MnVP2 [P-3m1, No. 164] by PET-OMat-S (machine-learned potential) => E_f -0.7 eV atom⁻¹
In4TeSeS2 [Fmm2, No. 42] by r²SCAN => E_f -0.5 eV atom⁻¹